Computed values

Task: estimate the MACE-MPA-0 (machine-learned potential) result for SnSi3O8 in P-4.
Answer: lowest Γ-point phonon frequency excluding acoustic modes (imaginary reported as negative) 17.02 cm^-1

Task: estimate the WC result for BaSrGe2O6 in P4/mmm (remark: doubtful).
Answer: near-Fermi-level density of states (DOS, window half-width ≈ 0.2 eV) 0.047 states/eV per atom

Task: estimate the r²SCAN result for rhombohedral LuGa3O6 in R3, rhombohedral.
Answer: E_form -2.46 eV atom⁻¹

Q: What does vdW-DF2 give for rhombohedral Pt3RhAl4 in R3, rhombohedral?
A: The E_form is -0.99 eV atom⁻¹.

Q: What does GGA-PBE give for tetragonal Ni2Si (dinickel silicide) in I4/mmm, tetragonal (on the lattice of Pt2Si)?
A: The near-Fermi-level density of states (DOS, window half-width ≈ 0.2 eV) is 0.652 states/eV per atom, the Fermi-surface average of vF is 4.707 10⁵ m/s and the highest spin magnetic moment among all atomic sites is 0.000 μ_B.

Q: What does WC give for monoclinic CoIrSi2 in P21, monoclinic (remark: doubtful: it includes the strain energy of another functional's geometry)?
A: The E_form is -0.61 eV atom⁻¹.

Q: What does SevenNet-0 (machine-learned potential) give for orthorhombic Y3NbO7 in Cmmm, orthorhombic?
A: The shear modulus (VRH average) is 73.57 GPa, the aggregate Young's modulus Y (VRH) is 189.7 GPa, the Poisson's ratio (Hill) is 0.289, the polycrystalline longitudinal sound velocity is 6.964 km/s, the transverse acoustic velocity vT in polycrystalline form is 3.792 km/s and the Debye characteristic temperature from elastic data is 523.6 K.
In the lab, Y3NbO7 (Fm-3m) shows a Young's modulus of 236 GPa.

Task: estimate the spline MEAM (force field) result for silicon-III.
Answer: K0 165 GPa
As measured, it has a bulk modulus of 117 GPa (Si-III (bc8), pressure derivative fixed at 5, compression).

Task: estimate the GW (G₀W₀@PBE) result for tetragonal CaPbZr2O6 in P4/mmm, tetragonal.
Answer: theoretical E_gap 3.37 eV

Q: What does GGA-PBE give for ZrTiN2 in P4/mmm?
A: The near-Fermi-level density of states (DOS, window half-width ≈ 0.2 eV) is 0.429 states/eV per atom, the Fermi-surface average of vF is 7.140 10⁵ m/s and the total energy with respect to the C2/m structure is 14.09 meV atom⁻¹.

Q: What does PW91 give for trigonal GaAlP2 in P3m1, trigonal (at 2 GPa) (remark: without LO-TO splitting)?
A: The highest optical phonon frequency at Γ is 438 cm^-1.

Q: What does r²SCAN give for monoclinic K2LiFe3F12 in C2/m, monoclinic?
A: The net magnetic moment μ is 0.28 μ_B/atom.